DFT results

optB88-vdW//r2SCAN+rVV10 run on Cu2O(100) with 5.6 bridging OH/nm² (model of native copper oxide), reaction MoO2Br2 → MoO2Br* + Br* (with one of the surface's OH pulled off it and onto the Mo), in-plane cell area 1.43 nm² (remark: r2SCAN+rVV10 missed its lab check on barriers) finished: transition-state energy referenced to the reactants at infinite separation = -0.75 eV
harmonic transition-state theory on RPBE//rev-vdW-DF2 run on CH3OH* + O* → CH3O* + OH* on Ru(0001) finished: log10 of the forward rate constant in s⁻¹ at 200 °C, per site at unit coverages = 8.1, log10 of the forward rate constant in s⁻¹ at 300 °C, per site at unit coverages = 8.8, log10 of the forward rate constant in s⁻¹ at 400 °C, per site at unit coverages = 9.4, log10 of the reverse rate constant in s⁻¹ at 300 °C, per site at unit coverages = 10.8
PBEsol + Boltzmann transport with a constant mean free path run on HfNiP [Pnma], at the r2SCAN equilibrium geometry, lattice constants ordered b < a < c (remark: not checked against measurements) finished: orbital contribution to the transverse MR ratio (3-axis avg., B·λ = 100 T·nm) = 2.4 %, orbital contribution to the transverse MR ratio (3-axis avg., B·λ = 1000 T·nm) = 53 %, longitudinal orbital magnetoresistance Δρ/ρ at Bℓ = 100 T nm, averaged over three axes = 1.5 %, longitudinal orbital magnetoresistance Δρ/ρ at Bℓ = 1000 T nm, averaged over three axes = 29 %
transition-state theory on optB88-vdW//r2SCAN+rVV10 run on bare Cu(111), HfCl4 adsorbed on a full inhibitor layer of butylamine (bound by BuNH2 → C4H10N* + ½ H2; 6.1 per nm²), less one molecule per cell,, 1.48 nm² cell, gas at 10 Pa (remark: not checked against measurements; the adsorbed precursor has a lower state, perhaps behind a barrier; with estimated vibrations) finished: log10 of the equilibrium fractional coverage of the molecular (non-dissociated) precursor state at 250 °C, ignoring its reactions = -7.1
transition-state theory on optB88-vdW//r2SCAN+rVV10 (no better than guessing on published processes) run on clean W(110) vs. methylated amorphous SiO2 as a proxy for SiOCH, with Si-CH3 and OH densities of 2.8 and 1.4 nm⁻², initial uptake of bis(ethylcyclopentadienyl)ruthenium after the inhibitor acetic acid (100 Pa; a layer with a one-molecule gap in each cell wherever it stays, which leaves SiOCH with none), p_precursor = 10 Pa (remark: r2SCAN+rVV10 missed its lab check on sticking probabilities; first steps on ideal surfaces, not a film's selectivity; one patch of a glass that a learned potential made; the slab may have a lower form; this approach missed its lab check on selectivity; uptake on SiOCH may be too high; uptake on W(110) is rough) finished: lg of the substrate-to-substrate uptake rate ratio, W(110) divided by SiOCH, T = 250 °C = -1.8, lg of the substrate-to-substrate uptake rate ratio, W(110) divided by SiOCH, T = 350 °C = -2.4
CCSD(T)//ωB97X-D3(BJ) run on the gas-phase dissociative ionization e⁻ + MoH(CO)2 → Mo(CO)2⁺ + H + 2 e⁻ (remark: not checked against measurements; some of this molecule's thresholds have a large triples correction) finished: thermochemical threshold at 0 K = 9.63 eV
rev-vdW-DF2 run on bilayer of WSSe (Se-W-S from the bottom) on MoSSe (Se-Mo-S from the bottom) sliding from AbA BaB to AbA CbC stacking, sites labeled bottom to top, uppercase for anions and lowercase for cations, strained to the same lattice parameter (remark: not checked against measurements; sensitive to the choice of valence shells) finished: interlayer adhesion energy in AbA BaB stacking = 23.06 meV Å⁻², activation barrier Ea for lateral sliding from the AbA BaB stacking order = 26.13 meV per unit cell, sliding barrier per area (initial stacking AbA BaB) = 2.890 meV Å⁻², barrier to interlayer slip out of AbA CbC stacking = 4.81 meV per unit cell, ideal interlayer shear strength for sliding from AbA BaB stacking = 622 MPa
r2SCAN with HSE06 band edges run on normal spinel MgAl2O4, substitutional Ga on the Mg site, best-case growth conditions for incorporation, μ_Ga = 0 eV and μ_Mg = -2.66 eV with the elemental standard states as zero (remark: not checked against measurements) finished: formation energy in the +1 charge state with the Fermi level at the valence band maximum = -4.32 eV, formation energy in the -1 charge state with the Fermi level at the valence band maximum = 8.74 eV, midgap formation energy = -0.73 eV
r2SCAN+rVV10 run on bare GaAs(110), reaction MoO2Cl2 → MoO2Cl* + Cl* (dissociative adsorption), 1.35 nm² cell (remark: this method missed its lab check on barriers) finished: surface reaction barrier from the adsorbed reactant, E_act = 0.25 eV, apparent barrier referenced to separated reactants = -1.18 eV, energy barrier of the reverse step = 0.61 eV
harmonic transition-state theory on rev-vdW-DF2 run on SiH3SiH2SiH2(ads) → SiH3SiH2(ads) + SiH2(ads) on NbSi2(10-12) with Si termination (remark: this method missed its lab check on barriers) finished: log10 of the forward rate coefficient in s⁻¹ at 200 °C = 9.9, log10 of the forward rate coefficient in s⁻¹ at 300 °C = 10.6, log10 of the forward rate coefficient in s⁻¹ at 400 °C = 11.1, log10 of the reverse rate constant in s⁻¹ at 300 °C, per site at unit coverages = 5.3
transition-state theory on rev-vdW-DF2//r2SCAN+rVV10 run on bare W(110) surface, reaction [C4H9N]H* + HfCp(NMe2)3 → [C4H9N]Hf(C5H5)(NMe2)2* + HNMe2 (HfCp(NMe2)3 = (cyclopentadienyl)tris(dimethylamido)hafnium) at a full inhibitor layer of butylamine (bound by BuNH2 → C4H10N* + ½ H2; 6.1 per nm²), 1.48 nm² slab cell, gas phase at 10 Pa (remark: not checked against measurements; from a constrained structure, not a true saddle; the final products' energy is unknown; with estimated vibrations) finished: log10 of the net turnover frequency in s⁻¹ at 150 °C, neglecting competing reactions = -152.0, log10 of the net turnover frequency in s⁻¹ at 250 °C, neglecting competing reactions = -124.3, log10 of the net turnover frequency in s⁻¹ at 350 °C, neglecting competing reactions = -105.4
DD-PBE0 on r2SCAN+rVV10 geometries run on perovskite CaHfO3, (110) film at 0% biaxial strain, space group P-1 (remark: not checked against measurements) finished: calculated band-gap energy = 6.63 eV
binary-encounter-Bethe (BEB) theory on Hartree-Fock orbitals with an ωB97M-V threshold run on gaseous NCl2, name: nitrogen dichloride (remark: not checked against measurements) finished: total EI cross section (100 eV) = 7.36 Å², total EI cross section (200 eV) = 5.86 Å², total EI cross section (500 eV) = 3.44 Å², total EI cross section (1000 eV) = 2.08 Å²
LAK ΔSCF on r2SCAN geometries run on In-Ga-Zn oxide (amorphous, 5:1:6 metal atomic ratio), Zn atom (neighbours O at 1.92, 2.00, 2.01 and 2.02 Å; nearest metal Zn at 2.86 Å; 3.33 Å from the defect) at an O vacancy (charge +2; the missing O was bonded to 1 In, 1 Ga and 1 Zn; nearest metals Zn at 2.4 Å, Ga at 2.7 Å, In at 2.8 Å, Zn at 3.2 Å and Zn at 3.3 Å) (remark: not checked against measurements; a learned potential made the glass; without the cell's charged background, about 0.2 eV higher per unit of positive charge) finished: Zn 2p BE shift vs. mean Zn BE of the defect-free film = -0.33 eV
DFT-LDA run on wurtzite GaN with Be on 16.7% of the cation sites and Si on 16.7% of the cation sites, stress-free, one quasi-random Ga32Be8Si8N48 cell, single domain (remark: not checked against measurements) finished: piezoelectric coefficient e33 = 0.73 C m⁻², piezoelectric coefficient e31 = -0.33 C m⁻², piezoelectric coefficient e15 = -0.23 C m⁻², thin-film piezoelectric stress constant e31,f (clamped) = -0.50 C m⁻²
CCSD(T)//PBE0-D3(BJ) run on the gas-phase reaction SnMe(NMe2)3 + H2O → Sn(NMe2)3(OH) + CH4 (remark: not checked against measurements; the barrier from the reactants' complex may be much higher) finished: enthalpy of activation at 298 K (one step, relative to separated reactants) = 137.0 kJ/mol
r²SCAN run on Pb2ZrTiO6 [R3m], Ni in an interstitial position (remark: a lower state may be missing) finished: no. of unpaired electrons for defect charge +4 = 0.0, no. of unpaired electrons for defect charge +3 = 1, no. of unpaired electrons for defect charge +2 = 0.0, no. of unpaired electrons for defect charge +1 = 1, no. of unpaired electrons for defect charge 0 = 0.0, on-site magnetic moment of Ni in the +3 charge state, integrated over the PAW sphere = 0.59 μ_B
binary-encounter-Bethe (BEB) theory on Hartree-Fock orbitals with an ωB97M-V threshold run on gaseous SiCl3(NH2), name: aminotrichlorosilane (remark: not checked against measurements) finished: electron-impact ionisation rate coefficient for Maxwellian electrons at kT = 2 eV = 1.8e-16 m³/s, electron-impact ionisation rate coefficient for Maxwellian electrons at kT = 3 eV = 1.9e-15 m³/s, electron-impact ionisation rate coefficient for Maxwellian electrons at kT = 5 eV = 1.5e-14 m³/s, electron-impact ionisation rate coefficient for Maxwellian electrons at kT = 10 eV = 8.9e-14 m³/s
rev-vdW-DF2 on r2SCAN+rVV10 geometries run on phosphosilicate glass with one P to eight Si (modelled as Si32P4O74), reaction Si-O + NH3 → Si-NH2 + H-O of one molecule with one Si-O bond, at one 1.61 Å bond picked as typical, with the attacked Si bonded to 4 O, and the leaving O to 2 Si at an angle of 156° to the bond (remark: not checked against measurements; the glass is a bond-switching model) finished: ΔE(free molecule + empty glass → pre-reaction complex) = 0.00 eV
transition-state theory with Eckart tunneling on PBE0-D3(BJ)//ωB97X-D3(BJ) run on the gas-phase reaction HCl + Si(OH)(OSiH3)3 → H2O + SiCl(OSiH3)3, second reactant: a molecular model of a lone silanol; surface modeled: silica (remark: not checked against measurements) finished: log10 k_HPL at 100 °C (k in cm³/molecule/s) = -26.2, log10 k_HPL at 200 °C (k in cm³/molecule/s) = -23.7, log10 k_HPL at 300 °C (k in cm³/molecule/s) = -22.1, log10 k_HPL at 400 °C (k in cm³/molecule/s) = -20.9
r2SCAN+rVV10 run on a 6-layer stack of WS2 in AbA BcB AbA BcB AbA BcB stacking, sites lettered from the bottom, anions in capitals (remark: not checked against measurements) finished: layer-projected weight of the conduction band minimum (CBM) on layer 5 from the bottom = 20 %, layer-projected weight of the conduction band minimum (CBM) on layer 6 from the bottom = 6 %
r²SCAN run on YZn3 [Pnma], at the r2SCAN equilibrium geometry, lattice constants ordered b < a < c finished: ρ₀λ product along a (constant mean free path approximation) = 16.5 ×10⁻¹⁶ Ω m², product of bulk resistivity and electron mean free path for current along b, with constant mean free path = 14.2 ×10⁻¹⁶ Ω m², ρλ along the c axis at constant λ = 24.4 ×10⁻¹⁶ Ω m², ratio λ/⟨σ⟩ of mean free path to direction-averaged conductivity (constant λ) = 17.4 ×10⁻¹⁶ Ω m²
r²SCAN run on an extra Tl atom in amorphous SiO2, charge +3, mean over cells' lowest sites (remark: this method missed its lab check; a learned potential made the glass) finished: nearest-neighbour distance from Tl = 2.04 Å
rev-vdW-DF2 run on one Bi atom on free-standing monolayer 1H-NbS2 with one S vacancy in the upper face, where it lands from below finished: Bader charge on the Bi atom = 0.92 e, Hirshfeld moment on Bi = 0.00 μ_B, total magnetic moment = 0 μ_B, nearest-neighbour Bi–S distance = 2.63 Å, nearest-neighbour Bi–Nb distance = 3.10 Å